Calculated properties

MS2 predicts that Mn2Sb2O5 [P-3m1, No. 164] (remark: doubtful: the average over energy may be far from the value at the Fermi level itself, and can even change the other way) has an electronic density of states near the Fermi level (within about 0.2 eV) of 0.092 states/eV per atom and a spin polarization near the Fermi level of 79.14 %.
r²SCAN predicts that GeSi7 [R3] has an electronic density of states near the Fermi level (within about 0.2 eV) of 0.050 states/eV per atom.
optB88-vdW predicts that Nb2CN [P3m1] (+2.4% uniaxial strain along [1-100]) has an electronic density of states near the Fermi level (within about 0.2 eV) of 0.668 states/eV per atom and an average electron speed at the Fermi level of 3.789 10⁵ m/s.
GGA-PBE gives Hf4ZrCN4 [R3m] (-2% biaxial strain in the (0001) plane) an electronic density of states near the Fermi level (within about 0.2 eV) of 0.294 states/eV per atom, an E_strained − E_unstrained of 14.57 meV/atom and an average in-plane stress (tensile positive) of -9.913 GPa.
WC predicts that MoK2Cl6 [Fm-3m, No. 225] has an electronic density of states near the Fermi level (within about 0.2 eV) of 0.540 states/eV per atom, a spin polarization near the Fermi level of 100 % and a largest on-site spin moment of 1.563 μB.
GGA-PBEsol gives ZrSrSe3 [P63/mmc, No. 194] (under 2 GPa) (remark: doubtful) an electronic density of states near the Fermi level (within about 0.2 eV) of 0.296 states/eV per atom.
rev-vdW-DF2 predicts that ZrHf3C4 [Cmmm, No. 65] (uniaxially strained by -1.5% along [100]) has an electronic density of states near the Fermi level (within about 0.2 eV) of 0.135 states/eV per atom.
r²SCAN predicts that Ca2HfMnBi4 [P-4m2] has an electronic density of states near the Fermi level (within about 0.2 eV) of 0.384 states/eV per atom, a spin polarization near the Fermi level of -58.75 % and a largest on-site spin moment of 3.822 μB.
GGA-PBE gives Cu3CS [Pmmm, No. 47] an electronic density of states near the Fermi level (within about 0.2 eV) of 0.735 states/eV per atom.
GGA-PBE predicts that an isolated sheet of Nb2ZrHfSe8 (using the HfZrTi2Se8 cell parameters) has an electronic density of states near the Fermi level (within about 0.2 eV) of 0.444 states/eV per atom.
GGA-PBE gives PbPN3 [Amm2, No. 38] (using the MoPN3 cell parameters) an electronic density of states near the Fermi level (within about 0.2 eV) of 0.028 states/eV per atom.
LDA (VWN) predicts that SnGe [I-4m2, No. 119] (ε_biax = +1% in the (110) plane, all other strains zero) has an electronic density of states near the Fermi level (within about 0.2 eV) of 0.474 states/eV per atom and an average electron speed at the Fermi level of 11.84 10⁵ m/s.
LAK gives Pt3Co3Fe2 [P4mm, No. 99] (using the Fe2Co3Ni3 cell parameters) an electronic density of states near the Fermi level (within about 0.2 eV) of 0.462 states/eV per atom, a spin polarization near the Fermi level of -45.02 % and a largest on-site spin moment of 3.175 μB.
GGA-PBEsol gives a sheet of WMoTe4 (+1% biaxial strain in its plane) (remark: doubtful) an electronic density of states near the Fermi level (within about 0.2 eV) of 0.181 states/eV per atom.
GGA-PBE gives Al3Ga3Ni2Pt2 [Pm, No. 6] an electronic density of states near the Fermi level (within about 0.2 eV) of 0.226 states/eV per atom, a Voigt–Reuss–Hill shear modulus of 63.71 GPa and a Hill-averaged Young's modulus of 164.8 GPa.
PW91 gives AsTaSe4 [Cmmm, No. 65] an electronic density of states near the Fermi level (within about 0.2 eV) of 0.262 states/eV per atom.
MS2 predicts that B2 AlNi [Pm-3m, No. 221] has an electronic density of states near the Fermi level (within about 0.2 eV) of 0.410 states/eV per atom and an average electron speed at the Fermi level of 7.062 10⁵ m/s.
GGA-PBEsol gives NaNiSe2 [C2/c] (+2% biaxial strain in the (001) plane) an electronic density of states near the Fermi level (within about 0.2 eV) of 0.730 states/eV per atom, an E_strained − E_unstrained of 3.055 meV/atom and an average in-plane stress (tensile positive) of 1.214 GPa.
PW91 gives NiCoGe2Si2 [R-3m, No. 166] an electronic density of states near the Fermi level (within about 0.2 eV) of 0.253 states/eV per atom.
DFT-LDA gives Zn2SnSeTe2 [P-3m1, No. 164] an electronic density of states near the Fermi level (within about 0.2 eV) of 0.201 states/eV per atom.
DFT-LDA predicts that Li2PtGa [F-43m] has an electronic density of states near the Fermi level (within about 0.2 eV) of 0.326 states/eV per atom and an average electron speed at the Fermi level of 8.869 10⁵ m/s.
GGA-PBEsol predicts that an isolated sheet of WNbTe4 (+0.75% in-plane uniaxial strain perpendicular to the shortest lattice vector) has an electronic density of states near the Fermi level (within about 0.2 eV) of 0.681 states/eV per atom, an E_strained − E_unstrained of 0.401 meV/atom and a uniaxial membrane stress (negative in compression) of 0.556 N/m.
GGA-PBE gives NbWCaKO6 [F-43m, No. 216] (under 10 GPa) an electronic density of states near the Fermi level (within about 0.2 eV) of 0.229 states/eV per atom.
r²SCAN gives Ge2SbGaTe5 [P3m1, No. 156] an electronic density of states near the Fermi level (within about 0.2 eV) of 0.285 states/eV per atom.